Computed values

Mo (Im-3m), Ru-S pair (Ru on Mo's site and S on Mo's site), 108-site supercell, 3.27 Å apart, on lattice sites 3.15 Å apart, sharing 4 host neighbours by DFT-r2SCAN -> shortest S-Mo distance 2.58 Å, displacement of S off the lattice site 0.13 Å